Simulation summary

With r2SCAN+rVV10, we obtain for tetragonal Ba1 Pd1 Sr3 (I4mm, no. 107) a 11 component of the elastic stiffness tensor in Voigt notation of 33.9 GPa, a 12 component of the elastic stiffness tensor in Voigt notation of 10.1 GPa, a 13 component of the elastic stiffness tensor in Voigt notation of 7.6 GPa, a 33 component of the elastic stiffness tensor in Voigt notation of 21.1 GPa, a 44 component of the elastic stiffness tensor in Voigt notation of 9.0 GPa and a 66 component of the elastic stiffness tensor in Voigt notation of 10.6 GPa.

Calculations on cubic Al1 Li2 Rh1 (F$\bar{4}$3m, no. 216) with DFT-r2SCAN yield a 11 component of the elastic stiffness tensor in Voigt notation of 118 GPa, a 12 component of the elastic stiffness tensor in Voigt notation of 71.3 GPa and a 44 component of the elastic stiffness tensor in Voigt notation of 57.7 GPa.

Calculations on Fe4Co2GeSi (P-4m2) with DFT-r2SCAN yield a 11 component of the elastic stiffness tensor in Voigt notation of 354 GPa, a 12 component of the elastic stiffness tensor in Voigt notation of 56.4 GPa, a 13 component of the elastic stiffness tensor in Voigt notation of 166 GPa, a 33 component of the elastic stiffness tensor in Voigt notation of 255 GPa, a 44 component of the elastic stiffness tensor in Voigt notation of 151 GPa and a 66 component of the elastic stiffness tensor in Voigt notation of 41.4 GPa.

With r2SCAN+rVV10, we obtain for monoclinic Cd1 Mg1 Se2 (Pc, no. 7) a 44 component of the elastic stiffness tensor in Voigt notation of 19.4 GPa, a 55 component of the elastic stiffness tensor in Voigt notation of 11.1 GPa, a 66 component of the elastic stiffness tensor in Voigt notation of 12.4 GPa, a 15 component of the elastic stiffness tensor in Voigt notation of 1.0 GPa, a 25 component of the elastic stiffness tensor in Voigt notation of 3.5 GPa and a 35 component of the elastic stiffness tensor in Voigt notation of 2.5 GPa.

Calculations on monoclinic Ga1 Sc3 Te2 (C2/m, no. 12) with DFT-r2SCAN yield a 44 component of the elastic stiffness tensor in Voigt notation of 49.5 GPa, a 55 component of the elastic stiffness tensor in Voigt notation of 48.8 GPa, a 66 component of the elastic stiffness tensor in Voigt notation of 37.0 GPa, a 15 component of the elastic stiffness tensor in Voigt notation of -14.5 GPa, a 25 component of the elastic stiffness tensor in Voigt notation of 15.5 GPa and a 35 component of the elastic stiffness tensor in Voigt notation of -0.3 GPa.

With r2SCAN+rVV10, we obtain for orthorhombic Ba2 S3 Se1 Zr1 (Immm, no. 71) a 11 component of the elastic stiffness tensor in Voigt notation of 123 GPa, a 12 component of the elastic stiffness tensor in Voigt notation of 21.0 GPa, a 13 component of the elastic stiffness tensor in Voigt notation of 37.3 GPa, a 22 component of the elastic stiffness tensor in Voigt notation of 121 GPa, a 23 component of the elastic stiffness tensor in Voigt notation of 27.7 GPa and a 33 component of the elastic stiffness tensor in Voigt notation of 118 GPa.

With DFT-r2SCAN, we obtain for monoclinic Eu3 Nb1 O6 (P2$_1$/c, no. 14) a 46 component of the elastic stiffness tensor in Voigt notation of 7.6 GPa.

With DFT-r2SCAN, we obtain for Ce(SeO3)2 (P21/c) a 11 component of the elastic stiffness tensor in Voigt notation of 123 GPa, a 12 component of the elastic stiffness tensor in Voigt notation of 34.4 GPa, a 13 component of the elastic stiffness tensor in Voigt notation of 22.8 GPa, a 22 component of the elastic stiffness tensor in Voigt notation of 87.8 GPa, a 23 component of the elastic stiffness tensor in Voigt notation of 29.4 GPa and a 33 component of the elastic stiffness tensor in Voigt notation of 48.3 GPa.

Calculations on triclinic CoAu$_2$(CN)$_8$·8H$_2$O (P$\bar{1}$, no. 2) with r2SCAN+rVV10 yield a 11 component of the elastic stiffness tensor in Voigt notation of 21.7 GPa, a 12 component of the elastic stiffness tensor in Voigt notation of 13.9 GPa, a 13 component of the elastic stiffness tensor in Voigt notation of 18.0 GPa, a 22 component of the elastic stiffness tensor in Voigt notation of 26.0 GPa, a 23 component of the elastic stiffness tensor in Voigt notation of 17.6 GPa and a 33 component of the elastic stiffness tensor in Voigt notation of 76.0 GPa.

With r2SCAN+rVV10, we obtain for LiEuBi (Pnma) a 11 component of the elastic stiffness tensor in Voigt notation of 63.2 GPa, a 12 component of the elastic stiffness tensor in Voigt notation of 19.2 GPa, a 13 component of the elastic stiffness tensor in Voigt notation of 16.6 GPa, a 22 component of the elastic stiffness tensor in Voigt notation of 78.9 GPa, a 23 component of the elastic stiffness tensor in Voigt notation of 23.6 GPa and a 33 component of the elastic stiffness tensor in Voigt notation of 58.1 GPa.

With DFT-r2SCAN, we obtain for Na(N2H4)2(BH4) (Cc) a 11 component of the elastic stiffness tensor in Voigt notation of 25.8 GPa, a 12 component of the elastic stiffness tensor in Voigt notation of 11.2 GPa, a 13 component of the elastic stiffness tensor in Voigt notation of 6.6 GPa, a 22 component of the elastic stiffness tensor in Voigt notation of 21.3 GPa, a 23 component of the elastic stiffness tensor in Voigt notation of 7.1 GPa and a 33 component of the elastic stiffness tensor in Voigt notation of 24.9 GPa.

Calculations on monoclinic Fe1 S1 Sb1 (P2$_1$/c, no. 14) with DFT-r2SCAN yield a 11 component of the elastic stiffness tensor in Voigt notation of 271 GPa, a 12 component of the elastic stiffness tensor in Voigt notation of 56.9 GPa, a 13 component of the elastic stiffness tensor in Voigt notation of 56.3 GPa, a 22 component of the elastic stiffness tensor in Voigt notation of 298 GPa, a 23 component of the elastic stiffness tensor in Voigt notation of 44.1 GPa and a 33 component of the elastic stiffness tensor in Voigt notation of 277 GPa.

Calculations on Pd3Se2 (C2/c) with DFT-r2SCAN (remark: elastically unstable) yield a 11 component of the elastic stiffness tensor in Voigt notation of 127 GPa, a 12 component of the elastic stiffness tensor in Voigt notation of 92.0 GPa, a 13 component of the elastic stiffness tensor in Voigt notation of 111 GPa, a 22 component of the elastic stiffness tensor in Voigt notation of 165 GPa, a 23 component of the elastic stiffness tensor in Voigt notation of 87.4 GPa and a 33 component of the elastic stiffness tensor in Voigt notation of 143 GPa.

Calculations on C13H15BrO3 (P21) with r2SCAN+rVV10 yield a 46 component of the elastic stiffness tensor in Voigt notation of 1.7 GPa.

Calculations on C3H5Cl3MnN2 (C2/c) with r2SCAN+rVV10 yield a 46 component of the elastic stiffness tensor in Voigt notation of -1.2 GPa.

Calculations on C14H14O7Zn (P21) with r2SCAN+rVV10 yield a 44 component of the elastic stiffness tensor in Voigt notation of 4.8 GPa, a 55 component of the elastic stiffness tensor in Voigt notation of 12.0 GPa, a 66 component of the elastic stiffness tensor in Voigt notation of 4.8 GPa, a 15 component of the elastic stiffness tensor in Voigt notation of -2.5 GPa, a 25 component of the elastic stiffness tensor in Voigt notation of 3.4 GPa and a 35 component of the elastic stiffness tensor in Voigt notation of 9.9 GPa.

Calculations on triclinic C$_{28}$H$_{40}$NiO$_2$P$_2$ (P$\bar{1}$, no. 2) with r2SCAN+rVV10 yield a 11 component of the elastic stiffness tensor in Voigt notation of 14.3 GPa, a 12 component of the elastic stiffness tensor in Voigt notation of 5.5 GPa, a 13 component of the elastic stiffness tensor in Voigt notation of 9.3 GPa, a 22 component of the elastic stiffness tensor in Voigt notation of 19.1 GPa, a 23 component of the elastic stiffness tensor in Voigt notation of 6.2 GPa and a 33 component of the elastic stiffness tensor in Voigt notation of 14.6 GPa.

Calculations on rhombohedral Bi1 Ca2 O6 Sb1 (R3, no. 146) with DFT-r2SCAN yield a 11 component of the elastic stiffness tensor in Voigt notation of 226 GPa, a 12 component of the elastic stiffness tensor in Voigt notation of 111 GPa, a 13 component of the elastic stiffness tensor in Voigt notation of 87.0 GPa, a 33 component of the elastic stiffness tensor in Voigt notation of 133 GPa, a 44 component of the elastic stiffness tensor in Voigt notation of 58.6 GPa and a 14 component of the elastic stiffness tensor in Voigt notation of 1.2 GPa.

Calculations on hexagonal Au1 Y1 Zn1 (P$\bar{6}$2m, no. 189) with DFT-r2SCAN yield a 11 component of the elastic stiffness tensor in Voigt notation of 132 GPa, a 12 component of the elastic stiffness tensor in Voigt notation of 71.6 GPa, a 13 component of the elastic stiffness tensor in Voigt notation of 84.9 GPa, a 33 component of the elastic stiffness tensor in Voigt notation of 108 GPa and a 44 component of the elastic stiffness tensor in Voigt notation of 44.6 GPa.

With r2SCAN+rVV10, we obtain for Pb2Se5 (P1) a 11 component of the elastic stiffness tensor in Voigt notation of 58.5 GPa, a 12 component of the elastic stiffness tensor in Voigt notation of 17.6 GPa, a 13 component of the elastic stiffness tensor in Voigt notation of 7.3 GPa, a 22 component of the elastic stiffness tensor in Voigt notation of 61.1 GPa, a 23 component of the elastic stiffness tensor in Voigt notation of 20.1 GPa and a 33 component of the elastic stiffness tensor in Voigt notation of 65.5 GPa.

With r2SCAN+rVV10, we obtain for monoclinic P1 S2 Se1 Zn1 (C2/m, no. 12) a 46 component of the elastic stiffness tensor in Voigt notation of -3.2 GPa.

Calculations on orthorhombic Fe3 Pd2 Pt1 (Cmmm, no. 65) with DFT-r2SCAN yield a 11 component of the elastic stiffness tensor in Voigt notation of 250 GPa, a 12 component of the elastic stiffness tensor in Voigt notation of 173 GPa, a 13 component of the elastic stiffness tensor in Voigt notation of 147 GPa, a 22 component of the elastic stiffness tensor in Voigt notation of 250 GPa, a 23 component of the elastic stiffness tensor in Voigt notation of 149 GPa and a 33 component of the elastic stiffness tensor in Voigt notation of 287 GPa.

With DFT-r2SCAN, we obtain for monoclinic B2 H1 O9 P2 Rb1 (P2$_1$/c, no. 14) a 11 component of the elastic stiffness tensor in Voigt notation of 111 GPa, a 12 component of the elastic stiffness tensor in Voigt notation of 7.6 GPa, a 13 component of the elastic stiffness tensor in Voigt notation of 4.9 GPa, a 22 component of the elastic stiffness tensor in Voigt notation of 67.7 GPa, a 23 component of the elastic stiffness tensor in Voigt notation of 29.9 GPa and a 33 component of the elastic stiffness tensor in Voigt notation of 70.7 GPa.

Calculations on triclinic C$_{12}$H$_{10}$BiBr$_3$N$_2$ (P$\bar{1}$, no. 2) with r2SCAN+rVV10 yield a 44 component of the elastic stiffness tensor in Voigt notation of 3.9 GPa, a 55 component of the elastic stiffness tensor in Voigt notation of 3.4 GPa, a 66 component of the elastic stiffness tensor in Voigt notation of 40.3 GPa, a 14 component of the elastic stiffness tensor in Voigt notation of 2.6 GPa, a 15 component of the elastic stiffness tensor in Voigt notation of 0.7 GPa and a 16 component of the elastic stiffness tensor in Voigt notation of 44.4 GPa.

Calculations on tetragonal Ga2 Ir1 Rh1 (P4/mmm, no. 123) with DFT-r2SCAN yield a 11 component of the elastic stiffness tensor in Voigt notation of 314 GPa, a 12 component of the elastic stiffness tensor in Voigt notation of 188 GPa, a 13 component of the elastic stiffness tensor in Voigt notation of 184 GPa, a 33 component of the elastic stiffness tensor in Voigt notation of 310 GPa, a 44 component of the elastic stiffness tensor in Voigt notation of 77.7 GPa and a 66 component of the elastic stiffness tensor in Voigt notation of 79.5 GPa.

Calculations on Ca2CoTiO6 (P21/c) with r2SCAN+U yield a 44 component of the elastic stiffness tensor in Voigt notation of 122 GPa, a 55 component of the elastic stiffness tensor in Voigt notation of 107 GPa, a 66 component of the elastic stiffness tensor in Voigt notation of 94.1 GPa, a 15 component of the elastic stiffness tensor in Voigt notation of 1.4 GPa, a 25 component of the elastic stiffness tensor in Voigt notation of -1.5 GPa and a 35 component of the elastic stiffness tensor in Voigt notation of 0.3 GPa.

Calculations on orthorhombic Sc3 Si5 (Fdd2, no. 43) with DFT-r2SCAN yield a 44 component of the elastic stiffness tensor in Voigt notation of 74.5 GPa, a 55 component of the elastic stiffness tensor in Voigt notation of 76.1 GPa and a 66 component of the elastic stiffness tensor in Voigt notation of 51.8 GPa.

Calculations on tetragonal Mg2 Mn1 Pd9 (P4/mmm, no. 123) with DFT-r2SCAN yield a 11 component of the elastic stiffness tensor in Voigt notation of 178 GPa, a 12 component of the elastic stiffness tensor in Voigt notation of 133 GPa, a 13 component of the elastic stiffness tensor in Voigt notation of 133 GPa, a 33 component of the elastic stiffness tensor in Voigt notation of 178 GPa, a 44 component of the elastic stiffness tensor in Voigt notation of 71.3 GPa and a 66 component of the elastic stiffness tensor in Voigt notation of 71.3 GPa.

Calculations on monoclinic Co1 La2 O6 Pd1 (P2$_1$/c, no. 14) with r2SCAN+U yield a 11 component of the elastic stiffness tensor in Voigt notation of 248 GPa, a 12 component of the elastic stiffness tensor in Voigt notation of 136 GPa, a 13 component of the elastic stiffness tensor in Voigt notation of 135 GPa, a 22 component of the elastic stiffness tensor in Voigt notation of 195 GPa, a 23 component of the elastic stiffness tensor in Voigt notation of 120 GPa and a 33 component of the elastic stiffness tensor in Voigt notation of 252 GPa.

With DFT-r2SCAN, we obtain for rhombohedral Ta3 W1 (R$\bar{3}$m, no. 166) a 11 component of the elastic stiffness tensor in Voigt notation of 324 GPa, a 12 component of the elastic stiffness tensor in Voigt notation of 186 GPa, a 13 component of the elastic stiffness tensor in Voigt notation of 179 GPa, a 33 component of the elastic stiffness tensor in Voigt notation of 321 GPa, a 44 component of the elastic stiffness tensor in Voigt notation of 70.7 GPa and a 14 component of the elastic stiffness tensor in Voigt notation of 0.9 GPa.

Calculations on monoclinic Ba1 Co2 O7 Si2 (C2/c, no. 15) with r2SCAN+U yield a 44 component of the elastic stiffness tensor in Voigt notation of 55.5 GPa, a 55 component of the elastic stiffness tensor in Voigt notation of 37.0 GPa, a 66 component of the elastic stiffness tensor in Voigt notation of 37.4 GPa, a 15 component of the elastic stiffness tensor in Voigt notation of -1.5 GPa, a 25 component of the elastic stiffness tensor in Voigt notation of -4.5 GPa and a 35 component of the elastic stiffness tensor in Voigt notation of 2.0 GPa.

With DFT-r2SCAN, we obtain for tetragonal Ag9 In2 Sn1 (P4/mmm, no. 123) a 11 component of the elastic stiffness tensor in Voigt notation of 106 GPa, a 12 component of the elastic stiffness tensor in Voigt notation of 83.1 GPa, a 13 component of the elastic stiffness tensor in Voigt notation of 82.4 GPa, a 33 component of the elastic stiffness tensor in Voigt notation of 107 GPa, a 44 component of the elastic stiffness tensor in Voigt notation of 35.5 GPa and a 66 component of the elastic stiffness tensor in Voigt notation of 38.2 GPa.